Simulation summary

When the Hf₂ZrMoC₄(010) surface in C2/m (6.5 Å slab) is calculated with GGA-PBEsol, the density of states N(E) averaged over approximately EF ± 0.2 eV is 0.405 states/eV per atom. We ran r2SCAN meta-GGA on the Hf₃Ge₂(100) surface in P4/mbm (7.2 Å slab) and found that its density of states N(E) averaged over approximately EF ± 0.2 eV is 1.015 states/eV per atom. We ran WC on gallium(III) antimonide (GaSb) in P4/mmm and found that its density of states N(E) averaged over approximately EF ± 0.2 eV is 0.416 states/eV per atom. We ran revPBE on the (010) surface of IrPtGeSi in P21/m (5.4 Å film) and found that its density of states N(E) averaged over approximately EF ± 0.2 eV is 0.475 states/eV per atom. When the B2 CoFe(110) surface (12.1 Å slab) is calculated with LDA (VWN), the density of states N(E) averaged over approximately EF ± 0.2 eV is 0.748 states/eV per atom, the near-EF spin polarization is -55.32 % and the maximum spin magnetic moment on a single atom is 2.834 μB. We ran r2SCAN meta-GGA on the Na₆ZnSn₂(010) surface in C2/m (5.4 Å slab) and found that its density of states N(E) averaged over approximately EF ± 0.2 eV is 0.155 states/eV per atom. When the (110) surface of ThCoGa4 in Cmcm (4.0 Å film) is calculated with GGA-PBEsol (remark: doubtful), the density of states N(E) averaged over approximately EF ± 0.2 eV is 0.579 states/eV per atom. We ran GGA-PBEsol on osbornite (titanium(III) nitride) and found that its density of states N(E) averaged over approximately EF ± 0.2 eV is 0.417 states/eV per atom and its mean Fermi speed is 7.153 10⁵ m/s. When the rock-salt hafnium(IV) carbide(001) surface (13.9 Å slab) is calculated with r2SCAN meta-GGA, the density of states N(E) averaged over approximately EF ± 0.2 eV is 0.129 states/eV per atom. When C49 TiSi2 in Cmcm is calculated with GGA-PBEsol, the density of states N(E) averaged over approximately EF ± 0.2 eV is 0.264 states/eV per atom. When a thin film exposing the (001) face of Sr₂FeO₄ (approximately 12 Å thick, indexed in the ordered unit cell, with Cd on the outermost Sr sites) is calculated with GGA-PBEsol, the density of states N(E) averaged over approximately EF ± 0.2 eV is 0.275 states/eV per atom, the near-EF spin polarization is -51.71 % and the maximum spin magnetic moment on a single atom is 2.686 μB. We ran GGA-PBEsol on the Li₂Si(112̄0) surface in R3̄m (8.6 Å slab) and found that its density of states N(E) averaged over approximately EF ± 0.2 eV is 0.207 states/eV per atom. When the RuVO₄(010) surface in P2₁/c (9.5 Å slab) is calculated with r2SCAN meta-GGA, the density of states N(E) averaged over approximately EF ± 0.2 eV is 0.604 states/eV per atom. When a thin film exposing the (112̄0) face of titanium monosulphide (TiS) (≈11 Å thick, S → Se substitution at the outermost S sites) is calculated with GGA-PBEsol, the density of states N(E) averaged over approximately EF ± 0.2 eV is 0.575 states/eV per atom, the near-EF spin polarization is 14.22 % and the maximum spin magnetic moment on a single atom is 0.870 μB. We ran optB88-vdW on a 2D sheet of ordered Hf₀.₅Zr₀.₅SeTe in Pm (1 ML) and found that its density of states N(E) averaged over approximately EF ± 0.2 eV is 0.149 states/eV per atom. When the TaMoN₂(112̄0) surface in P3m1 (6.1 Å slab) is calculated with r2SCAN meta-GGA, the density of states N(E) averaged over approximately EF ± 0.2 eV is 0.367 states/eV per atom. We ran GGA-PBEsol on the VAl(110) surface in P4/mmm (15.1 Å slab) and found that its density of states N(E) averaged over approximately EF ± 0.2 eV is 0.755 states/eV per atom. We ran DFT-LDA on the (100) surface of Li9Al4 in P-1 (8.7 Å film) and found that its density of states N(E) averaged over approximately EF ± 0.2 eV is 0.437 states/eV per atom. When the W₂CoB₂(100) surface in Immm (9.5 Å slab) is calculated with GGA-PBEsol, the density of states N(E) averaged over approximately EF ± 0.2 eV is 0.470 states/eV per atom. When PtNiTe₂ in R3m is calculated with GGA-PBE, the density of states N(E) averaged over approximately EF ± 0.2 eV is 0.528 states/eV per atom and the mean Fermi speed is 6.744 10⁵ m/s. When a thin film exposing the (101̄0) face of dititanium monoxide (Ti₂O) (≈10 Å thick, Ti → Co substitution at the outermost Ti sites) is calculated with GGA-PBE, the density of states N(E) averaged over approximately EF ± 0.2 eV is 0.382 states/eV per atom, the near-EF spin polarization is -21.78 % and the maximum spin magnetic moment on a single atom is 1.075 μB. When the (100) surface plane of hafnium disilicide (HfSi₂) in Fddd (6.3 Å slab) is calculated with GGA-PBE, the density of states N(E) averaged over approximately EF ± 0.2 eV is 0.553 states/eV per atom. We ran GGA-PBEsol on the TiAl3-type Pd₃In(100) surface (8.2 Å slab) and found that its density of states N(E) averaged over approximately EF ± 0.2 eV is 0.567 states/eV per atom. We ran r2SCAN+D3(BJ) on the ordered ZrSi₀.₅Ge₀.₅(100) surface in Pmn2₁ (9.6 Å slab) and found that its density of states N(E) averaged over approximately EF ± 0.2 eV is 0.312 states/eV per atom. We ran GGA-PBEsol on the (100) surface of VNbO4 in I-4m2 (5.8 Å film) and found that its density of states N(E) averaged over approximately EF ± 0.2 eV is 0.325 states/eV per atom, its near-EF spin polarization is 38.92 % and its maximum spin magnetic moment on a single atom is 0.976 μB. We ran GGA-PBE on the 1H-CaAlSi(112̄0) surface in P6̄m2 (16.8 Å slab) and found that its density of states N(E) averaged over approximately EF ± 0.2 eV is 0.382 states/eV per atom. We ran r2SCAN+D3(BJ) on the (111) surface plane of gold (Au) in Fm3̄m (14.2 Å slab) and found that its density of states N(E) averaged over approximately EF ± 0.2 eV is 0.279 states/eV per atom. When the (0001) surface of hcp Ru in P63/mmc (4.3 Å film) is calculated with GGA-PBE, the density of states N(E) averaged over approximately EF ± 0.2 eV is 1.397 states/eV per atom. We ran GGA-PBE on a thin film exposing the (101̄1) face of elemental antimony (Sb) (≈11 Å thick, Sb → Bi substitution at the outermost Sb sites) (remark: doubtful: a label or description may not fit the structure that was computed) and found that its density of states N(E) averaged over approximately EF ± 0.2 eV is 0.121 states/eV per atom. When ZrMo₂S₆ in Cm is calculated with GGA-PBE, the density of states N(E) averaged over approximately EF ± 0.2 eV is 0.604 states/eV per atom. We ran r2SCAN meta-GGA on the MnPdGe(101̄0) surface in P6̄2m (16.0 Å slab) and found that its density of states N(E) averaged over approximately EF ± 0.2 eV is 0.342 states/eV per atom, its near-EF spin polarization is -17.45 % and its maximum spin magnetic moment on a single atom is 3.843 μB. We ran DFT-LDA on the TiVO₄(100) surface in Cmmm (6.4 Å slab) (remark: doubtful) and found that its density of states N(E) averaged over approximately EF ± 0.2 eV is 0.305 states/eV per atom and its near-EF spin polarization is 37.68 %.